Computed values

Q: What does r²SCAN give for VSi2 (P3112)?
A: The mean density of states in a window of roughly ±0.4 eV centred on E_F is 0.437 states/eV per atom.

Q: What does rev-vdW-DF2 give for PtPd5Si3 (Amm2)?
A: The mean density of states in a window of roughly ±0.4 eV centred on E_F is 0.223 states/eV per atom.

Q: What does GGA-PBEsol give for a neutral B vacancy (site 1 of 5) in ordered LuAl₀.₅Ga₀.₅B₄ (#38) (periodic cell with 24 atoms)?
A: The mean density of states in a window of roughly ±0.4 eV centred on E_F is 0.187 states/eV per atom.

Task: estimate the vdW-DF-cx result for Hf2IrPtSi2 (Pmc21).
Answer: mean density of states in a window of roughly ±0.4 eV centred on E_F 0.475 states/eV per atom

Q: What does r²SCAN give for B substituting for C (next to 2 Cr, 3 Ti and 1 V) in Ti4VCrC4 (P-1) (1 in 12)?
A: The mean density of states in a window of roughly ±0.4 eV centred on E_F is 0.523 states/eV per atom.

Task: estimate the GGA-PBE result for Cl substituting for N (site 2 of 4) in W6MoN7 (P-6m2) (14.3% Cl).
Answer: mean density of states in a window of roughly ±0.4 eV centred on E_F 0.490 states/eV per atom

Q: What does r²SCAN give for orthorhombic PtSi (#62)?
A: The mean density of states in a window of roughly ±0.4 eV centred on E_F is 0.220 states/eV per atom.

Task: estimate the r²SCAN result for ReMoWO₉ (#156).
Answer: mean density of states in a window of roughly ±0.4 eV centred on E_F 0.141 states/eV per atom

Task: estimate the rev-vdW-DF2 result for I substituting for Se in TaMoS2Se2 (P-6m2) (1 in 8).
Answer: mean density of states in a window of roughly ±0.4 eV centred on E_F 0.353 states/eV per atom

Task: estimate the GGA-PBEsol result for a Co atom occupying a vanadium lattice site (site 1 of 2) in VWN₂ (#187) (x_Co = 16.7%).
Answer: mean density of states in a window of roughly ±0.4 eV centred on E_F 0.433 states/eV per atom, spin polarization near the Fermi level -6.33 %, cell spin magnetic moment 1.085 Bohr magnetons and maximum spin magnetic moment on a single atom 1.001 Bohr magnetons

Q: What does revPBE give for TiNbAlC (#164)?
A: The mean density of states in a window of roughly ±0.4 eV centred on E_F is 0.340 states/eV per atom.

Q: What does r²SCAN give for a neutral Nb vacancy (next to 2 Nb, 8 Si and 2 Ti) in Nb3Ti5Si8 (Cmmm) (32-atom cell)?
A: The mean density of states in a window of roughly ±0.4 eV centred on E_F is 0.594 states/eV per atom.

Q: What does PBE+D3(BJ) give for In₄Te₃ (#166) (remark: doubtful)?
A: The mean density of states in a window of roughly ±0.4 eV centred on E_F is 0.454 states/eV per atom.

Task: estimate the GGA-PBEsol result for rhombohedral As (remark: doubtful).
Answer: mean density of states in a window of roughly ±0.4 eV centred on E_F 0.118 states/eV per atom

Task: estimate the BLYP result for the PdSe(11-20) surface (#194) (3.8 Å slab).
Answer: mean density of states in a window of roughly ±0.4 eV centred on E_F 0.970 states/eV per atom

Q: What does WC give for LuCu₅ (#216)?
A: The mean density of states in a window of roughly ±0.4 eV centred on E_F is 0.487 states/eV per atom.

Q: What does GGA-PBE give for Sc₄PdPtCd₂Zn₄ (#8) (remark: doubtful: the average over energy may be far from the value at the Fermi level itself, and can even change the other way)?
A: The mean density of states in a window of roughly ±0.4 eV centred on E_F is 0.779 states/eV per atom.

Q: What does LDA give for τ-boride Ti₃Co₂₀B₆?
A: The mean density of states in a window of roughly ±0.4 eV centred on E_F is 1.150 states/eV per atom, the spin polarization near the Fermi level is -37.88 % and the maximum spin magnetic moment on a single atom is 0.999 Bohr magnetons.

Task: estimate the PBE+rVV10L result for ordered Ta₀.₂₅Nb₀.₇₅Co₂ (#160).
Answer: mean density of states in a window of roughly ±0.4 eV centred on E_F 1.487 states/eV per atom

Q: What does GGA-PBE give for a P atom occupying a N lattice site in Hf₂ZrCN (#160) (site fraction 1/7) (remark: doubtful: the average over energy may be far from the value at the Fermi level itself, and can even change the other way)?
A: The mean density of states in a window of roughly ±0.4 eV centred on E_F is 0.510 states/eV per atom.

Task: estimate the GGA-PBE result for a Hf atom occupying a Nb lattice site in NbMoCN (#156) (site fraction 1/9).
Answer: mean density of states in a window of roughly ±0.4 eV centred on E_F 0.366 states/eV per atom

Task: estimate the GGA-PBE result for TiMo₇N₈ (#156).
Answer: mean density of states in a window of roughly ±0.4 eV centred on E_F 0.451 states/eV per atom

Task: estimate the r²SCAN result for C15 HfFe₂.
Answer: mean density of states in a window of roughly ±0.4 eV centred on E_F 0.471 states/eV per atom, spin polarization near the Fermi level -2.36 % and maximum spin magnetic moment on a single atom 2.363 Bohr magnetons

Task: estimate the LDA result for a neutral Bi-on-Te antisite in Bi2O2Te (I4/mmm) (25-atom cell).
Answer: mean density of states in a window of roughly ±0.4 eV centred on E_F 0.161 states/eV per atom

Task: estimate the GGA-PBEsol result for Re2WMoTe8 (Pm).
Answer: mean density of states in a window of roughly ±0.4 eV centred on E_F 0.407 states/eV per atom

Q: What does optB88-vdW give for a neutral C interstitial in VWMoSi6 (Fmm2) (27-atom cell) (remark: doubtful: the average over energy may be far from the value at the Fermi level itself, and can even change the other way)?
A: The mean density of states in a window of roughly ±0.4 eV centred on E_F is 0.289 states/eV per atom.

Q: What does GGA-PBEsol give for a Zn atom occupying an Al lattice site (next to 4 Al and 8 Pt) in Pt₅Al₃ (#55) (site fraction 1/12)?
A: The mean density of states in a window of roughly ±0.4 eV centred on E_F is 0.245 states/eV per atom.

Q: What does GGA-PBE give for Sn substituting for Ti (site 2 of 2) in Zr3Ti4N7 (Immm) (25% Sn)?
A: The mean density of states in a window of roughly ±0.4 eV centred on E_F is 0.380 states/eV per atom.

Q: What does r²SCAN give for a neutral Si vacancy (next to 4 Ge) in GeSi2C2Sn (P3m1) (36-atom cell)?
A: The mean density of states in a window of roughly ±0.4 eV centred on E_F is 0.103 states/eV per atom.

Task: estimate the r2SCAN+D3(BJ) result for a neutral Ti antisite on the Ta site in TiTaSi₄ (#38) (periodic cell with 30 atoms).
Answer: mean density of states in a window of roughly ±0.4 eV centred on E_F 0.348 states/eV per atom

Task: estimate the GGA-PBE result for a Si atom occupying a Ga lattice site (next to 1 As and 3 Sb) in CuPt-ordered GaAs₀.₅Sb₀.₅ (site fraction 1/14) (remark: doubtful).
Answer: mean density of states in a window of roughly ±0.4 eV centred on E_F 0.122 states/eV per atom

Task: estimate the LDA result for a neutral C vacancy (site 1 of 3) in Hf₅NbC₆ (#164) (periodic cell with 48 atoms).
Answer: mean density of states in a window of roughly ±0.4 eV centred on E_F 0.233 states/eV per atom